DFT results

r2SCAN predicts that Sn2BO3Br (#150) has a lowest ω_opt(Γ) (< 0 if imaginary) of 62.32 cm^-1, a lattice thermal conductivity at 300 K, averaged over x, y and z of 1.100 W m-1 K-1, a basal-plane (⊥ c) lattice thermal conductivity at T = 300 K of 1.268 W m-1 K-1, a phonon thermal conductivity along the c-axis at 300 K of 0.764 W m-1 K-1 and a direction-averaged lattice contribution to the thermal conductivity at 300 K with every element isotopically pure of 1.133 W m-1 K-1.